{"compound": "Na2CaHfTe4", "space_group": "P2/m", "system": "at 2 GPa", "method": "HSE", "atomic volume [Å3/atom]": 28.9}